| Crystal | Space group | Functional | Result |
|---|---|---|---|
| RbSr2InBr6 | #31 | r²SCAN+rVV10 | formation energy -1.97 eV/atom |
| CoZnAl2 | #136 | GGA-PBE | density 4.85 g/cm³; energy above competing phases 34 meV/atom; cohesive energy 3.58 eV/atom; states at Fermi level 0.22 per eV per atom |
| LaUSb2S2 | #129 | r²SCAN | volume 25.7 Å³/atom |
| BiScSe3 | #62 | r²SCAN+rVV10 | volume 26.5 Å³/atom |
| Cu2WS7 | #4 | r²SCAN+rVV10 | density 3.85 g/cm³; energy above competing phases 57 meV/atom; cohesive energy 4.17 eV/atom |
| Ba3WB2O9 | #8 | r²SCAN | magnetic moment 0.00 μB/atom |
| Cs2CrI2Cl4 | I4/mmm | r²SCAN+U | density 3.95 g/cm³; energy above competing phases 133 meV/atom; states at Fermi level 0.70 per eV per atom |
| Li2BeTeBr2 | P3m1 | r²SCAN | volume 24.1 Å³/atom |
| Ta2CoOsIr4 | P4/mmm | r²SCAN | largest atomic moment 1.51 μB; magnetisation 0.00 T; size of the spin polarisation at Fermi level 0.0 %; lead of parallel spins over the best other order -25 meV per magnetic atom |
| CsC2N3 | #44 | r²SCAN | magnetic moment 0.00 μB/atom |
| FeNiAl2 | Fm-3m | r²SCAN | bulk modulus 149 GPa |
| NiNb2O6 | Pbcn | a test of r²SCAN+U's magnetic order (no splitting calculated) | mean altermagnetic splitting in HSE06 0.000 eV |